Calculated properties

GGA-PBE gives a neutral Ga-on-Al antisite (site 1 of 2) in InGaAl2N4 in Pm (32-atom cell, from the pure elements) (remark: doubtful: it includes the strain energy of another functional's geometry) an E_f of 2.00 eV.
PBE+D3(BJ) gives NaLiSeS in P3m1 an average electron effective mass of 0.35 mₑ.
DFT-LDA gives a (111)-oriented Tl₂WCl₆ surface in #225 (11.6 Å thick) a DOS within ~0.2 eV of EF of 1.213 states/eV per atom.
r²SCAN predicts that ordered Mo₀.₅W₁.₅Pt₃Au₃ in #107 has a DOS within ~0.4 eV of EF of 1.378 states/eV per atom.
GGA-PBE predicts that a neutral Si vacancy (site 1 of 3) in Ti2Si3C5 in P3m1 (30-atom cell, from the pure elements) (remark: doubtful) has an E_f of 6.86 eV.
GGA-PBE predicts that a (110)-oriented cubic CsO₄Cl surface (11.4 Å thick) (remark: doubtful: the cells may differ in a second way, such as a distortion that only some of them made, so their differences needn't come from the stated change) has an average nearest-neighbour interatomic distance of 1.760 Å and a z_max − z_min of the slab's atomic positions of 10.72 Å.
GGA-PBE gives a V_Na⁰ center in O3-NaScO₂ in #166 (28 atoms per supercell) an average nearest-neighbor outward relaxation at the defect site of 0.066 Å and a greatest distance moved by any host atom of 0.067 Å.
DFT-LDA predicts that a (100)-oriented TiNiGe₂ surface in #31 (7.7 Å thick) has a WF of 4.56 eV.